## cubic MgAg2 in Fd-3m
r²SCAN results
remark: doubtful: the k-mesh, or the interpolation on it, may be too coarse
electronic density of states near the Fermi level (within about 0.4 eV): 0.397 states/eV per atom

## cubic SrTiO3 in Pm-3m, +1.6% biaxial strain in the (110) plane
PET-OMAD-S (machine-learned potential) results
E(ε) − E(0): 6.551 meV per atom
mean in-plane stress σ∥ (positive = tensile): 5.428 GPa

## NiFePBr, isolated sheet
GGA-PBEsol results
calculated bandgap energy: 0.0 eV

## rhombohedral MgZn2In2O6 in R3m, biaxial ε∥ = +1.6%, (0001) plane
MACE-MPA-0+D3(BJ) (machine-learned potential) results
V/N: 13 Å^3/atom

## BN, sheet
r2SCAN+SOC results
calculated bandgap energy: 5.2 eV

## monoclinic ordered Ge2.5Si0.5N4 in Pm, under uniaxial strain of -0.5% in the [010] direction
LDA results
calculated bandgap energy: 2.6 eV

## cubic Mn3ZnN in Pm-3m
GGA-PBEsol results
remark: not the ground state
net magnetic moment μ: 0.8 Bohr magnetons per atom

## rhombohedral BiGaO3 in R3c, (0001) biaxial strain, ε∥ = -2.25%, ε⊥ = 0
GGA-PBEsol results
hole eff. mass (directional harmonic avg.): 1.465 m_e
E(ε) − E(0): 16.24 meV per atom
mean in-plane stress σ∥ (positive = tensile): -9.623 GPa